First-principles data

formula, case, functional, remark, migration energy of the Ru–vacancy pair on Rh sites along [1̄01] [eV], migration energy of the Ru–vacancy pair on Rh sites along [12̄1] [eV]
Ru migration along the coincidence-lattice interface of Rh(111) with Si-terminated 3C-SiC(111), "4:3 surface unit cells, twist angle 30°, in-plane strain in SiC of 0.7% and 0.7%", DFT-PBEsol, the same calculation in r2SCAN missed its lab check; an idealized interface, 2.12, 2.12